Simulation summary

Task: estimate the DFT (PBEsol) result for LaB4C4 [P-6m2] (+1.2% biaxial strain in the (0001) plane).
Answer: volume 13 Å³ per atom

Q: What does r2SCAN meta-GGA give for Zr3Ta4C7 [R3m] (-3% biaxial strain in the (0001) plane)?
A: The volume is 11 Å³ per atom.

Task: estimate the DFT (PBEsol) result for KAlTe2 [P42/m] (-1.5% biaxial strain in the (001) plane).
Answer: volume 45 Å³ per atom

Task: estimate the MACE-MPA-0 (machine-learned potential) result for V3WCo4Ge4 [Pm].
Answer: volume 13 Å³ per atom

Q: What does DFT (PBEsol) give for MnFe3Co2Pd2 [Amm2] (at 15 GPa) (remark: doubtful)?
A: The volume is 11 Å³ per atom.

Task: estimate the DFT (PBEsol) result for Mn2Fe2PtNi3 [C2/m].
Answer: volume 12 Å³ per atom

Q: What does r2SCAN meta-GGA give for InRh2Ta2 [I4/mmm, tetragonal]?
A: The volume is 17 Å³ per atom.

Q: What does EAM (force field) give for Cu2Al3 [P-3m1] (+1.6% uniaxial strain along [1-100])?
A: The volume is 14 Å³ per atom.

Task: estimate the r2SCAN meta-GGA result for WHf2C2N [Imm2, orthorhombic].
Answer: volume 12 Å³ per atom

Task: estimate the r2SCAN meta-GGA result for Sn4Au3Ba2As [P-4m2, tetragonal].
Answer: volume 27 Å³ per atom

Q: What does PET-OMat-S (machine-learned potential) give for Sn2InAu4Sb [I4/mmm, tetragonal]?
A: The volume is 24 Å³ per atom.

Task: estimate the HSE06 hybrid DFT result for Mg2ZnS3 [P3m1, trigonal].
Answer: volume 22 Å³ per atom